Calculated properties

1. C2N2H5Cl [Cmc21]: r²SCAN+D3(BJ) computed smallest valence-to-conduction band gap at the same k-point 5.351 eV
2. Ga₂AlSb₃ [Cmc2₁, No. 36], (100) surface plane, 6.5 Å slab: HSE computed smallest valence-to-conduction band gap at the same k-point 1.603 eV
3. CaInBr3, (010) film, about 14 Å thick, with Ag for the outermost In: r²SCAN computed smallest valence-to-conduction band gap at the same k-point 3.348 eV
4. magnesium telluride, (010)-oriented slab, roughly 14 angstroms thick: HSE computed smallest valence-to-conduction band gap at the same k-point 3.265 eV